Simulation summary

Q: What does r²SCAN give for HfNb4Ir5 in P4/mmm?
A: The mean net atomic charge of Hf from Bader analysis is 1.63 e, the mean net atomic charge of Nb from Bader analysis is 1.25 e and the mean net atomic charge of Ir from Bader analysis is -1.33 e.

Task: estimate the r²SCAN result for Zr3CoGe3 in C2/m.
Answer: Co–Ge nearest-neighbor distance 2.32 Å, distance between nearest germanium atoms 2.58 Å and Zr–Ge nearest-neighbor distance 2.72 Å

Task: estimate the r²SCAN result for Zr2Pt in Pnma.
Answer: Zr–Pt nearest-neighbor distance 2.71 Å

Task: estimate the r2SCAN+U result for CuMnO2 in C2/m.
Answer: net magnetic moment μ 0.00 μB per atom

Task: estimate the r²SCAN result for AgAl8 in I4/mmm.
Answer: Ag–Al nearest-neighbor distance 2.83 Å and distance between nearest aluminum atoms 2.83 Å

Q: What does r²SCAN give for C15 TmPt2?
A: The interband imaginary permittivity ε″ at 3 eV is 13 and the interband imaginary permittivity ε″ at 5 eV is 5.9.

Q: What does r2SCAN shifted to the HSE06 gap give for KLiBe2As2 in P-3m1?
A: The ordinary refractive index at 589 nm is 3.28 and the index of refraction for c-polarized light (589 nm) is 2.92.

Task: estimate the r²SCAN result for Sr2Mg2P3 in C2/m.
Answer: per-atom electron population of the occupied P(3p) states 4.8 and band center ε_3p − E_VBM of occupied P states -2.37 eV